Within LAK on r²SCAN geometries, an O atom (bonded to 3 In and 1 Zn; 3.22 Å from the defect) at an O vacancy (charge 0; the missing O was bonded to 1 In and 2 Ga; nearest metals Ga at 1.6 Å, Ga at 1.6 Å, In at 2.1 Å, Zn at 3.2 Å and In at 3.2 Å) in amorphous In-Ga-Zn-O (In:Ga:Zn = 2:1:1) (remark: such values missed their lab check; a learned potential made the glass) is found to have a ¹⁷O NMR quadrupolar coupling parameter C_Q of 2.46 MHz.
Within DLPNO-CCSD(T)/CBS//B3LYP-D4 plus ωB97M-V/SMD solvation, Si nitride Si-N bond cleavage by F⁻ (SiF3-NHSiH3 cluster, water as solvent) (1 further explicit water, etchant at 1 mol/L, an alternative to the lowest path found, associative path) (remark: this method missed its lab check; with so few waters the separated reactants lie too high, so the etchant seems too reactive; ωB97M-V's Si-N barriers are far below those from measured etch rates) is found to have a maximum Gibbs energy rise from the reactants or any minimum to a later transition state at 25 °C of 88.3 kJ mol⁻¹.
Within LAK, Ni2TaAl in Fm-3m (remark: not checked against measurements; the lattice has imaginary phonons at 295 K in one or more functionals) is found to have a ρ₀ × λ, isotropic constant electron mean free path of 12.1 ×10⁻¹⁶ Ω m².
Within HSE06 on r²SCAN geometries, an O atom (bonded to 2 In and 1 Ga; to 2 In and 2 Ga without the defect; 2.38 Å from the defect) at an O vacancy (charge +2; the missing O was bonded to 2 In, 1 Ga and 1 Zn; nearest metals Zn at 2.0 Å, In at 2.4 Å, Ga at 2.6 Å, In at 2.8 Å and Zn at 3.2 Å) in amorphous phase of InGaZnO4 (3 K/ps quench) (remark: such values missed their lab check; a learned potential made the glass; the sign means little, as η is near 1) is found to have a ¹⁷O NMR quadrupolar coupling parameter C_Q of 4.03 MHz.
The band of the symmetric C-H stretch of CH3 bonded to C (3 modes per cell) at the reacting site after the step N-H* + Hf(NEtMe)4 → N-Hf(NEtMe)3* + HNEtMe on α-cristobalite SiO2(101) slab bearing 4.9 NH2 per square nanometer of surface (simulation cell of 1.6 nm²) was studied in rev-vdW-DF2 (remark: not checked against measurements; one of several forms of this termination; the product may have lower forms), where its infrared band strength per cell for out-of-plane polarisation equals 1.4 km/mol.
A v_Ga center in wurtzite GaN (charge -1, spin 1, about Cs symmetry, nucleus: Ga with 4 N at 1.86 to 1.98 Å, 3.85 Å from the atom with the most spin, mean of 2 alike) was studied in DFT-HSE06 (remark: the isotropic part lacks core polarization), where its gallium-69 contact hyperfine constant equals -4.75 MHz and its dipolar hyperfine coupling T(⁶⁹Ga) (A∥ = A_iso + 2T) equals 0.32 MHz.
A K_i center in h-BN (atoms exchanged with reservoirs of the pure elements) was studied in DFT-HSE06 (remark: a lower state may be missing; not checked against measurements), where its E_form (EF at midgap) equals 2.49 eV, its thermodynamically stable charge state at EF = E_VBM + Eg/2 equals 1 e, its E_form at the VBM (q = +1) equals -0.27 eV and its E_form at the VBM (q = 0) equals 4.81 eV.
Within ωB97M-V/SMD//B3LYP-D4, the aqueous cleavage of the Si-N bond of Si(OSiH3)3-NHSiH3 (a cluster model of silicon oxynitride) by water (helped by H3PO4) (3 further explicit waters, etchant at 1 mol/L, associative path) (remark: this method missed its lab check) is found to have a Gibbs free energy of association of the separated reactants into the reactant complex at 25 °C of 28.2 kJ mol⁻¹, a first transition-state free energy referenced to the reactants at infinite separation (silicon–oxygen bond formation, 25 °C) of 61.8 kJ mol⁻¹, a Gibbs free energy of the first intermediate (adduct) relative to the separated reactants at 25 °C of 47.0 kJ mol⁻¹, a Gibbs free energy change from the isolated reactants to the second transition state (hydrogen transfer) at 25 °C of 51.5 kJ mol⁻¹, a Gibbs free energy change from the separated reactants to the second intermediate, an adduct, at 25 °C of 23.1 kJ mol⁻¹ and a ΔG(TS3, Si–N cleavage) vs. separated reactants at 25 °C of 31.1 kJ mol⁻¹.
The band of the antisymmetric Si-C stretch of CH3 bonded to Si (mixed with the rock of CH3 bonded to Si; 2 modes per cell) at the reacting site after the step O-H* + SiMe3Cl → O-SiMe3* + HCl on surface-hydroxylated α-Al2O3(0001) with bridge-bonded OH at an areal density of 15.3 nm⁻² (simulation cell of 1.4 nm²) was studied in HSE06-D3(BJ) (remark: such values missed their lab check in r2SCAN+rVV10; the product may have lower forms), where its intensity-weighted ⟨ν̃_harm⟩ equals 676 cm⁻¹.
Within DFT-r2SCAN, wurtzite AlN with In on 25% of the cation sites, with the dopants filling whole columns along c (stress-free, Al36In12N48 cell, single domain) (remark: the same calculation in r2SCAN+rVV10 missed its lab check) is found to have a d33 of 5.3 pm/V, a d31 of -2.3 pm/V, a d15 of -3.5 pm/V and a d33,f (clamped film, along c) of 3.90 pm/V.
Within optB88-vdW//rev-vdW-DF2, the reaction C2H2* → 2 CH* on Mo(111) (remark: not checked against measurements) is found to have an energy change of the surface reaction, each species adsorbed on its own of 0.06 eV.
gaseous CH2I (name: iodomethyl radical) was studied in ωB97X-D3(BJ), where its net Hirshfeld charge on the C atom equals -0.14 e, its net charge on each H atom from Hirshfeld population analysis equals 0.06 e, its net Hirshfeld charge on the I atom equals 0.03 e, its Hirshfeld spin population ρ_spin(C) equals 0.73, its per-atom H Hirshfeld spin population equals 0.04 and its Hirshfeld spin population ρ_spin(I) equals 0.18.